Computed values

ZnGaON in P3m1 by r²SCAN → enthalpy of formation -1.15 eV/atom
Gd6Ni2Sn in #71 by r²SCAN → enthalpy of formation -0.35 eV/atom